DFT results

We ran PBE on MnFePt2 in P2/m (in the unit cell of MnFeCo2) and found that its mean distance to the nearest neighbour is 2.456 Å and its mean distance from the Pt site to its 14 nearest neighbours is 2.632 Å.

We ran PBE+D3(BJ) on ordered W0.75Mo0.25Te2 in Pm (+3% biaxial strain parallel to (001)) and found that its computed band gap is 0.00 eV.

We ran Stillinger-Weber (force field) on 15R-ZnS (-1.2% [11-20] uniaxial strain) and found that its energy relative to the unstrained cell is 0.624 meV/atom and its uniaxial stress, positive in tension is -0.867 GPa.

We ran PET-MAD-S 1.6 (machine-learned potential) on Hf2ZrC2N in P3m1 and found that its energy of formation is -1.45 eV/atom.

When Sr2SiCO6 in R32 (+1% biaxial strain parallel to (0001)) is calculated with PET-OMat-S (machine-learned potential), the energy relative to the unstrained cell is 1.086 meV/atom and the mean in-plane stress, positive in tension is 1.054 GPa.

When ScSbO4 in P-4m2 is calculated with PBEsol, the density is 5.934 g/cm³, the mean distance to the nearest neighbour is 2.035 Å, the lattice constant a is 3.514 Å, the lattice constant c is 5.227 Å and the mean distance from the Sb site to its 4 nearest neighbours is 2.013 Å.

When ScInGa2O6 in P-3m1 (under biaxial strain of -3% in the (10-10) plane, other dimensions fixed) is calculated with PBEsol, the static permittivity is 16.1.

When Pt in Fm-3m (-0.8% biaxial strain in the (001) plane) is calculated with revTPSS, the density of states within about 0.2 eV of the Fermi level is 1.738 states/eV per atom and the mean Fermi velocity is 4.366 10⁵ m/s.

We ran LDA on VNbO4 in Cmmm and found that its density of states within about 0.2 eV of the Fermi level is 0.589 states/eV per atom, its spin polarisation near the Fermi level is 75.39 % and its largest spin moment on one atom is 1.334 μB.

When Ga3PAs2 in P3m1 is calculated with PBE (remark: without LO-TO splitting), the top optical phonon is 342 cm-1.

When KMgYN2 in P-4m2 (at 4 GPa) is calculated with HSE06@PBE, the computed band gap is 2.35 eV.

We ran r2SCAN on a sheet of GeS (+1.5% uniaxial strain along a shortest lattice vector) and found that its electron affinity is 3.27 eV.